hybrid DFT (HSE06) run on Co2 Fe2 Ni1 Pt1(10-10) surface (space group P-3m1, No. 164), 10.5 Å slab finished: calculated band gap = 0.00 eV
DFT (r2SCAN) run on Al2 C1 La1 Mn2 (space group P4/mmm, No. 123), neutral Al self-interstitial, 24-atom supercell (remark: doubtful) finished: largest shift of a host atom = 1.484 Å
DFT (PBEsol) run on In1 Ir2 Zr1 (space group P4/mmm, No. 123), Y substituting for Zr, 1 of 8 replaced finished: density of states within about 0.4 eV of the Fermi level = 0.372 states/eV per atom
DFT (r2SCAN) run on D022 NbAl3, vanadium substituting for Al (site 2 of 2), 1 of 27 replaced finished: density of states within about 0.4 eV of the Fermi level = 0.230 states/eV per atom, spin polarisation near the Fermi level = 36.34 %, net spin moment of the cell = 1.806 μB, largest spin moment on one atom = 1.840 μB